DFT results

hybrid DFT (HSE06) predicts that a Rh_C center in cubic C (Fd-3m) (charge 0, spin 1/2, about C3v symmetry, nucleus: C with 3 C at 1.48 to 1.52 Å and 1 Rh at 1.83 Å, 3.09 Å from the atom with the most spin, mean of 3 alike) has an isotropic ¹³C hyperfine coupling a of -0.07 MHz, an axial ¹³C hyperfine coupling b (A∥ = a + 2b) of 2.87 MHz, a net spin on the atom (in its Voronoi cell) of 0.029 electrons and a net p spin on the atom (in its PAW sphere) of 0.009 electrons. hybrid DFT (HSE06) predicts that the Ge_La–Al_La center in A-type La2O3 (charge-state-specific ground-state geometry) (remark: depends on the cell's size; not checked against measurements) has a lowest principal value of the elastic dipole (positive if it expands the crystal) (charge -3, Fermi level at the valence band top) of 3.3 eV, a middle principal value of the elastic dipole (positive if it expands the crystal) (charge -3, Fermi level at the valence band top) of 13.2 eV and a highest principal value of the elastic dipole (positive if it expands the crystal) (charge -3, Fermi level at the valence band top) of 13.7 eV. TASK gives Ga vacancy point defect near the junction of GaN(0001) and Al0.5Ga0.5N lattice-coherent with it in the plane (4.1 Å deep on the Al0.5Ga0.5N side of interface 1 with Ga-polar (0001) GaN, 4 N neighbours) (remark: one site in one model; the same calculation in HSE06 missed its lab check) a transition level above valence band of GaN (0/-1) of 0.83 eV, a transition level above valence band of GaN (-1/-2) of 1.29 eV and a transition level above valence band of GaN (-2/-3) of 1.63 eV. hybrid DFT (HSE06) predicts that the Be_Si–As_Si center in 4H-CSi (P63mc) (4H polytype, charge 0, spin 1/2, on the hexagonal site of Si and the quasi-cubic site of Si, about C1 symmetry, nucleus: C with 4 Si at 1.89 to 1.90 Å, 2.96 Å from the atom with the most spin) has an isotropic ¹³C hyperfine coupling a of 12.1 MHz, an axial ¹³C hyperfine coupling b (A∥ = a + 2b) of 6.88 MHz, a net spin on the atom (in its Voronoi cell) of 0.060 electrons, a net s spin on the atom (in its PAW sphere) of 0.003 electrons and a net p spin on the atom (in its PAW sphere) of 0.037 electrons. HSE06 on r2SCAN geometries gives a Zn atom (bonded to 4 O; 1.77 Å from the defect) at an O vacancy (charge +2; the missing O was bonded to 2 In and 2 Zn; nearest metals Zn at 1.8 Å, In at 2.6 Å, Zn at 2.6 Å, In at 2.7 Å and In at 3.4 Å) in amorphous In-Ga-Zn oxide (In:Ga:Zn = 2:1:3) (remark: such values missed their lab check; a learned potential made the glass; includes a lasting rearrangement of the glass) a quadrupole coupling C_Q of ⁶⁷Zn of 19.6 MHz. HISS predicts that oxygen vacancy with 2 incorporated hydrogen atoms near the interface of amorphous HfO2 on amorphous SiO2 (1.2 Å deep in a-HfO2, measured from interface 1) (remark: one site in one model; shallow levels aren't counted; the passivant doesn't stay bonded at the defect) has a stable charge with the Fermi level at the VBM of amorphous HfO2 of 4 e and a stable charge with the Fermi level at the CBM of amorphous HfO2 of 0.00 e. PBEsol ΔSCF on r2SCAN geometries gives the H_i–Ca_Zr center in monoclinic O2Zr (charge -1, atom: Ca with 1 H at 2.19 Å and 7 O at 2.25 to 2.38 Å, part of the defect) (remark: such values missed their lab check, which had only other elements) a core-level Ca 2p binding-energy shift (relative to Ca on Zr's site at charge -2) of 0.31 eV. hybrid DFT (HSE06) predicts that Mn on Ga's site next to P on N's site in wurtzite GaN (P63mc) (charge 0, spin 2, about C3v symmetry, nucleus: Ga with 3 N at 1.93 to 1.94 Å and 1 P at 2.24 Å, 3.74 Å from the atom with the most spin, mean of 3 alike) has a quadrupole coupling eQVzz/h of ⁶⁹Ga of -6.59 MHz, a field-gradient asymmetry η of 0.75, a net spin on the atom (in its Voronoi cell) of 0.006 electrons, a net s spin on the atom (in its PAW sphere) of 0.003 electrons, a net p spin on the atom (in its PAW sphere) of 0.007 electrons and a net d spin on the atom (in its PAW sphere) of -0.001 electrons. RPBE//rev-vdW-DF2 gives the reaction HCOOH* → HCOO* + H* on Rh(211) precovered with 2.8 CH2CHCH2 per nm² (1.07 nm² cell) (remark: the reactant is unbound in this method, so this means little) an activation barrier from the adsorbed reactant of 0.32 eV. transition-state theory on r2SCAN+rVV10 predicts that the etch step COF2(g) → COF (on 1 O) + F (on 1 W) (COF2 breaking its C-F bond) on bare monoclinic WO3(001) (1.08 nm² cell) (remark: not checked against measurements) has a log10 of the rate of crossing the barrier in s⁻¹ (from the gas at 1 Torr, per free site, 250 °C) of -2.3, a log10 of the rate of crossing the barrier in s⁻¹ (from the gas at 1 Torr, per free site, 600 °C) of -1.1, a log10 of the rate constant of crossing the barrier in s⁻¹ (from the adsorbed state, 25 °C) of -5.2, a log10 of the rate constant of crossing the barrier in s⁻¹ (from the adsorbed state, 250 °C) of 2.1 and a log10 of the rate constant of crossing the barrier in s⁻¹ (from the adsorbed state, 600 °C) of 6.0. DFT (r2SCAN) predicts that Mn diffusion along the Σ5 (001) twist grain boundary in fcc Cu (remark: this method missed its lab check; may depend on the cell's width) has a migration barrier of the pair of substitutional Mn and a vacancy on Cu sites (along [-130]) of 0.49 eV, a migration barrier of the Mn interstitial or interstitialcy (along [310]) of 0.71 eV and a migration barrier of the Mn interstitial or interstitialcy (along [-130]) of 0.72 eV. DFT (r2SCAN) predicts that a Ga atom (bonded to 4 O; 3.74 Å from the defect) at an O vacancy (charge +2; the missing O was bonded to 2 Ga and 1 Zn; nearest metals Ga at 2.0 Å, Zn at 2.5 Å, Zn at 3.1 Å, Ga at 3.2 Å and Zn at 3.4 Å) in amorphous In-Ga-Zn-O (In:Ga:Zn = 1:3:6) (remark: such values missed their lab check; a learned potential made the glass; includes a lasting rearrangement of the glass) has a quadrupole coupling C_Q of ⁷¹Ga of -13.4 MHz and a field-gradient asymmetry η of 0.71. DFT (r2SCAN) gives Ni migration by the vacancy mechanism in RhAl (Pm-3m) (on Rh's site, paired with a vacancy of Rh) a Bader charge of Ni (at the transition state) of -1.38 e, a magnetic moment of Ni (at the transition state) of 0 μB, a relaxation volume (at the transition state) of 0.0 Å³, a shortest Ni-Al distance (at the transition state) of 2.51 Å and a shortest Ni-Rh distance (at the transition state) of 2.92 Å. BEEF-vdW on rescaled rev-vdW-DF2 geometries predicts that inward diffusion of O at the Si-terminated C49-TiSi2(021) surface (axes a < c < b, the most weakly bound atom of an adsorbed layer of 9.8 O atoms/nm² (8 per cell), with the others left on the surface, from its most stable site on the surface to that up to 2.37 Å deep) (remark: not checked against measurements; the real surface would probably be partly covered by its own adatoms; the layer reconstructs the surface, and other reconstructions may be lower; the highest saddle may be that of a move along the surface; not the effective barrier, as the route passes a lower minimum that would trap the atom) has an energy of the saddle point relative to the starting site (without zero-point energy) of 1.02 eV. PBEsol on HSE06 geometries gives Si on Al's site next to a vacancy of Al in wurtzite AlN (P63mc) (charge +1, spin 3/2, about C1 symmetry, nucleus: Al with 4 N at 1.87 to 1.89 Å, 1.88 Å from the atom with the most spin) (remark: the ground state is unsure; the isotropic part lacks core polarization) an isotropic ²⁷Al hyperfine coupling a of -8.15 MHz and an axial ²⁷Al hyperfine coupling b (A∥ = a + 2b) of 0.35 MHz. rev-vdW-DF2 gives the band of the antisymmetric N-H stretch of NH2 bonded to Si (one mode per cell) at the reacting site after the step N-H* + HfBr4 → N-HfBr3* + HBr on β-Si3N4(0001) with NH2 and NH coverages of 6.0 and 6.0 nm⁻² (simulation cell of 1.5 nm²) (remark: not checked against measurements; the product may have lower forms) an infrared intensity (per cell, field normal to the surface) of 1.4 km/mol. PBEsol (partly with r2SCAN force constants) + T-matrix predicts that interstitial Fe in BN (F-43m) (charge +2) (remark: not checked against measurements; the defect's scattering is probably a little low; a charged defect's resonance can depend on the cell's size; from a small supercell, whose images affect the defect strongly; rough, as an atom is too loosely held to be harmonic) has a lowest resonant phonon-scattering frequency (sharp or broad, from the scattering phase shifts) of 2.0 THz. DFT (r2SCAN) predicts that a Ga atom (bonded to 4 O; 3.06 Å from the defect) at an O vacancy (charge +2; the missing O was bonded to 4 Ga; nearest metals Ga at 2.0 Å, Ga at 2.1 Å, Ga at 2.5 Å, Ga at 2.7 Å and Ga at 3.1 Å) in a-Ga2O3 (remark: not checked against measurements; a learned potential made the glass; without the cell's charged background, about 0.2 eV higher per unit of positive charge; with the core hole its sign may differ) has an initial-state Ga 1s binding-energy shift (relative to its element's mean in the defect-free film) of -0.41 eV and an initial-state Ga 1s binding-energy shift (relative to the same atom without the defect) of -0.22 eV. ωB97M-V/SMD//B3LYP-D4 predicts that the second transition state in the aqueous cleavage of the Si-O bond of Si(OSiH3)3-OSiH3 (a cluster model of SiO2) by HF with H3PO4 (3 further explicit waters, etchant at 1 mol/L, its parts already together, associative path; at this point: H transfer) has a Si-O Wiberg bond order (bond to the leaving group) of 0.45, an intrinsic atomic orbital charge on the central Si of 1.90 e and an intrinsic atomic orbital charge on the leaving O of -0.91 e. DFT (r2SCAN) predicts that tetragonal (P42/nmc) ZrO2 with Zn on 6.25% of the cation sites and Mo on 6.25% of the cation sites (stress-free, one quasi-random Zr28Zn2Mo2O64 cell) (remark: the same calculation in r2SCAN+rVV10 missed its lab check; the tetragonal cell is distorted, and is tetragonal only on average; the cell is held, and may deform if free) has a mean static permittivity (at fixed strain) of 39.5, a lowest principal static permittivity (at fixed strain) of 21.0, a middle principal static permittivity (at fixed strain) of 45.0 and a highest principal static permittivity (at fixed strain) of 52.4. hybrid DFT (HSE06) gives the Ge_Si–Ga_Si center in alpha-quartz O2Si (charge 0, spin 1/2, about C1 symmetry, nucleus: O with 1 Si at 1.60 Å and 1 Ga at 1.78 Å, 2.75 Å from the atom with the most spin) (remark: HSE06, which gave the structure, may spread the hole too far) a principal ¹⁷O hyperfine value (smallest in size) of -0.75 MHz, a principal ¹⁷O hyperfine value (middle in size) of -0.93 MHz, a principal ¹⁷O hyperfine value (largest in size) of -29.3 MHz and a core-polarization part of the isotropic ¹⁷O hyperfine coupling of 7.60 MHz. DFT (r2SCAN) gives an O atom (bonded to 3 In and 1 Zn at 2.00 to 2.33 Å) in amorphous indium-zinc oxide (5:1 In:Zn) (quenched, defect-free, sample ID 6) (remark: such values missed their lab check; a learned potential made the glass) a quadrupole coupling C_Q of ¹⁷O of 3.80 MHz and a field-gradient asymmetry η of 0.38. r2SCAN+rVV10 with HSE06 band edges gives a C_Te center in Te-I (remark: an unsure finite-size correction; a charge may not be stable; unreliable, as a larger cell changes the relaxation energy greatly; this method missed its lab check on levels) a relaxation energy (hole capture at charge -2) of 0.14 eV. hybrid DFT (HSE06) gives the Mg_Ti–F_O center in rutile (O2Ti) (charge 0, spin 1/2, about C1 symmetry, nucleus: Mg with 1 F at 2.01 Å and 5 O at 2.02 to 2.06 Å, part of the defect, 2.06 Å from the atom with the most spin) (remark: this charge is never the stable one; the isotropic part lacks core polarization) a principal ²⁵Mg hyperfine value (smallest in size) of 1.98 MHz, a principal ²⁵Mg hyperfine value (middle in size) of 2.77 MHz and a principal ²⁵Mg hyperfine value (largest in size) of 2.84 MHz. DFT (r2SCAN) gives the Pd3Si-terminated Fe2P-type Pd2Si(0001) / 7 atomic planes of Ta-terminated rock-salt TaN(111) / Pd3Si-terminated Fe2P-type Pd2Si(0001) junction (layers given from bottom to top, coincidence supercell of 1:4:1 surface cells, strain ≤ 2.7%, close-packed directions rotated by 9° then 9° from one crystal to the next, both leads in the same orientation) (remark: an idealized interface; a layer is distorted or partly rebuilt; a lower structure may exist) an interlayer spacing (between the lower Pd2Si and the TaN) of 2.14 Å, a shortest Si-N distance (between the lower Pd2Si and the TaN) of 3.59 Å, a shortest Si-Ta distance (between the lower Pd2Si and the TaN) of 2.73 Å, a shortest Pd-N distance (between the lower Pd2Si and the TaN) of 3.31 Å and a shortest Pd-Ta distance (between the lower Pd2Si and the TaN) of 2.65 Å. r2SCAN+rVV10 on r2SCAN geometries gives interstitially incorporated Ir in H-containing amorphous SiOCN (11% H) (in the 0 charge state, mean over the most stable site of each cell) (remark: not checked against measurements; the glass is a bond-switching model) a solution energy (against bulk Ir) of 2.71 eV and a solution energy (against a free Ir atom) of -4.87 eV. r2SCAN+rVV10//rev-vdW-DF2 predicts that AlH(CH3)2 on the Al-terminated (100) surface of RuAl precovered with 13.0 F/nm² (A = 1.07 nm²) (remark: the same calculation in rev-vdW-DF2 missed its lab check on clean surfaces; the surface itself rearranges; it binds differently on the clean surface) has a change in adsorption energy from the clean surface (positive if weaker) of 0.30 eV. BEEF-vdW on rev-vdW-DF2 geometries predicts that an ordered monolayer of the phosphonic acid C8H19O3P (R-PO(OH)2 → RPO3* + H2, R = octyl) on bare NiAl(110) (remark: not checked against measurements; a small difference, which magnifies errors; at one density or more, the molecules pull a cation off the surface, and may etch it) has a reaction energy per added molecule (on going from 3.46 to 4.33 per nm², negative if favourable) of 0.9 eV. optB88-vdW//rev-vdW-DF2 predicts that the reaction Ru(dmbd)(CO)3* → Ru(CH3C(CH2)C(CH2)CH2)(CO)3* + H* on Ru(10-15) (dmbd: 2,3-dimethylbutadiene) (remark: this method puts whole depositions too far uphill) has a reaction energy (each species adsorbed separately) of -0.06 eV. optB86b-vdW predicts that a 6-layer stack of WS2 in AbA CaC BcB CaC AbA BcB stacking (sites lettered from the bottom, anions in capitals) (remark: not checked against measurements) has a valence band maximum relative to the vacuum above of -5.413 eV and a conduction band minimum relative to the vacuum above of -4.346 eV. rev-vdW-DF2 predicts that the reaction Si2H6* + F* → SiH3SiH2* + HF* on Mo(110) precovered with 7.1 F per nm² (1.12 nm² cell) (remark: not checked against measurements; the layer rearranges into a higher form than its reference, and a lower one may exist; an adsorbate has partly split; an adsorbed state may be short-lived; it may split as it lands) has a reaction energy (each species adsorbed separately) of 1.07 eV. PBEsol on r2SCAN+rVV10 geometries gives a free-standing (111) slab of polar orthorhombic (Pca21) HfO2 with 6 cation layers (polar axis c, with 1 × (OH⁻ added on the positive face and H⁺ added on the negative face), doped with 1 La for Hf and 1 interstitial H per 45 Å² cell, dopants in the middle layers) (remark: not checked against measurements; sensitive to the arrangement of H; its sign can depend on which middle layer the dopants took) a change on doping in the vacuum-level step (polarization's positive face minus polarization's negative face) of -0.17 eV.